Computed values

r²SCAN+SOC run on CdC₂O₄·3H₂O [P1̄], holes (remark: The holes are so heavy that they may hop rather than move in bands, which the calculation assumes) finished: maximum S²σ/τ at 300 K = 12 ×10¹⁰ W/(m K² s), maximum S²σ/τ at 600 K = 13 ×10¹⁰ W/(m K² s), maximum S²σ/τ at 900 K = 14 ×10¹⁰ W/(m K² s)
r2SCAN run on Cu₂GaBS₄ [I4̄] (remark: signs depend on the cell's orientation) finished: EO coefficient r51 = 1.55 pm/V, EO coefficient r13 = 1.42 pm/V, EO coefficient r41 = 1.23 pm/V, EO coefficient r63 = 0.58 pm/V